When a C atom (bonded to H and 2 C) of intact adsorbed Pt(MeCp)Me3 on Ru(0001)-(2×2) with 0.25 ML of O in hcp sites (adsorption density 0.99 nm⁻²) is calculated with r²SCAN on r²SCAN+rVV10 geometries (remark: partly dissociated, with a bond stretched by over 18%), the Bader charge of C (ground state) is -0.02 e, the Bader charge of C (with the core hole, counting its charge) is -1.23 e and the adsorbate's gain of Bader electrons with the core hole (which overstates the charge transfer) is 0.66.
We ran r²SCAN on r²SCAN+rVV10 geometries on a C atom (in C5H10O2; bonded to 2 O and C, and to C of the surface) of reacted tBuCOOH (turned into C6H13O2 (with CH3 from the slab, on Si)) on trimethylsilylated α-cristobalite SiO2(101) (2.4 OSiMe3/nm², 2.4 OH/nm²) (adsorption density 0.61 nm⁻²) (remark: one of several forms of this termination; other products may be lower) and found that its Bader charge of C (ground state) is 1.02 e, its Bader charge of C (with the core hole, counting its charge) is -0.02 e and its adsorbate's gain of Bader electrons with the core hole (which overstates the charge transfer) is 0.62.